According to DFT-HSE06, a Si dangling bond (backed by one Ge, one O and one Si) near the interface of HfO2/SiO2 on Si0.5Ge0.5(001) strained to Si (in Si0.5Ge0.5, 0.4 Å from interface 4 (lower (001) face of Si0.5Ge0.5, against SiO2)) (remark: one site in one model) has a net magnetic moment (spin only) in charge state -1 of 0.00 μ_B, a distance from the Si atom to its nearest bonded neighbor, O, in the -1 charge state of 1.695 angstrom and an IAO charge of the Si atom, charge state -1 of 0.24 e.
At the transition-state theory on rev-vdW-DF2//r2SCAN+rVV10 level, the reaction C-H* + RuO4 → C-(RuO4·H)* at a full inhibitor layer of HCOOH (bound by HCOOH + OH* → CHO2* + H2O; 1.4 per nm²) on SiOCH, modeled as methylated amorphous SiO2 with 2.8 Si-CH3 and 1.4 OH per nm² (1.45 nm² surface unit cell, gas-phase pressure of 10 Pa) (remark: not checked against measurements; one patch of a glass that a learned potential made; the slab may have a lower form; with estimated vibrations) shows a log10 of the first-order rate constant for reaction of the adsorbed species, in s⁻¹, at 250 °C of 0.3.
According to PBEsol on r2SCAN+rVV10 geometries, rutile TiO2 ((100) film strained 25% of the way to the lattice of RuO2, space group Pnnm, the ideal rutile cell's axes) (remark: this method missed its lab check; its symmetry isn't settled) has an ion-clamped dielectric constant in the a direction of 7.54, an electronic dielectric constant ε∞ along b of 7.52 and an ε∞ (E ∥ c) of 8.88.
According to ωB97X-D3(BJ), gaseous WO(OMe)⁺ (triplet, cation of: methoxooxotungsten) (remark: a ground state's spin is unsure) has a length of the shortest bond between central W and ligand O of 1.658 angstrom, a maximum W–O distance (central atom to ligand) of 1.794 angstrom and an oxygen–tungsten–oxygen angle of 115 deg.